cubic C in Fd-3m, cadmium at a substitutional site, charge -1, spin 1/2, about C3v symmetry, nucleus: C with 4 C at 1.49 to 1.56 Å, 1.49 Å from the atom with the most spin, mean of 3 alike by HSE06 hybrid DFT -> isotropic ¹³C hyperfine coupling a -19.8 MHz, axial ¹³C hyperfine coupling b (A∥ = a + 2b) 1.01 MHz, net spin on the atom (in its Voronoi cell) -0.002 electrons, net s spin on the atom (in its PAW sphere) -0.003 electrons, net p spin on the atom (in its PAW sphere) -0.010 electrons
4H-SiC in P63mc, S on C's site next to interstitial O, 4H polytype, charge +1, spin 1/2, on the quasi-cubic site of C, about C1 symmetry, nucleus: C with 4 Si at 1.86 to 1.90 Å, 2.73 Å from the atom with the most spin by PBEsol on HSE06 geometries (remark: this charge is never the stable one) -> isotropic ¹³C hyperfine coupling a 27.9 MHz, axial ¹³C hyperfine coupling b (A∥ = a + 2b) 6.28 MHz, net spin on the atom (in its Voronoi cell) 0.061 electrons